Within r²SCAN, intermetallic Mg2Sc2Zr in No. 139 is found to have a c-axis resistivity–mean free path product of 41.20 10⁻¹⁶ Ω m². Within PBEsol, intermetallic LaCoGa3 in No. 107 (fixed LaCoSi3 cell) is found to have a c-axis resistivity–mean free path product of 18.75 10⁻¹⁶ Ω m².